Formula	Symmetry	System	Method	Result
TiNbC$_{2}$	R$\bar{3}$m	shear strain of +3.6% between the [1$\bar{1}$00] and [11$\bar{2}$0] directions	r2SCAN meta-GGA	average distance from each atom to its closest neighbor 2.173 angstrom; minimum first-shell coordination distance d$_{min}$ of C 2.163 angstrom; d$_{max}$ from C to its first coordination shell 2.240 angstrom
TaNb$_{3}$N$_{4}$	P$\bar{6}$m2	+1.5% strain along [0001], no Poisson relaxation	DFT (PBEsol)	average distance from each atom to its closest neighbor 2.222 angstrom; minimum first-shell coordination distance d$_{min}$ of Nb 2.227 angstrom; d$_{max}$ from Nb to its first coordination shell 2.238 angstrom
ZrTi3Si3Ge	Pm	+2.4% biaxial strain in the (001) plane, other dimensions held	r2SCAN meta-GGA	average distance from each atom to its closest neighbor 2.578 angstrom; minimum first-shell coordination distance d$_{min}$ of Zr 2.689 angstrom; d$_{max}$ from Zr to its first coordination shell 2.974 angstrom
In$_{2}$NP	P3m1	shear strain of +2.25% between the [11$\bar{2}$0] and [0001] directions	DFT (PBEsol)	average distance from each atom to its closest neighbor 2.265 angstrom; minimum first-shell coordination distance d$_{min}$ of In 2.164 angstrom; d$_{max}$ from In to its first coordination shell 2.550 angstrom